Simulation summary

Task: estimate the r²SCAN result for Ra2PdO4 (space group I4/mmm).
Answer: mean atomic volume 16.6 Å³/atom

Task: estimate the r2SCAN+U result for Tl₂NpI₂Cl₄ (space group I4/mmm, #139).
Answer: magnitude of the Np spin magnetic moment with spin-orbit coupling 2.74 μB